Crystal	System	Functional	Remark	Minimum pseudocubic lattice parameter [angstrom]	Middle pseudocubic lattice parameter [angstrom]	Longest edge of the pseudocubic cell [angstrom]
Y-doped m-HfO2 (P21/c), 12.5 cat% Y, with 3.12% compensating O vacancies	fully relaxed, single Hf28Y4O62 SQS	r2SCAN+rVV10	-	5.142	5.198	5.297
tetragonal (P42/nmc) ZrO2:Bi with Bi at a cation-site fraction of 12.5% and compensating V_O at an O-site fraction of 3.12%	fully relaxed, single Zr28Bi4O62 SQS	r2SCAN+rVV10	not checked against measurements	5.124	5.136	5.243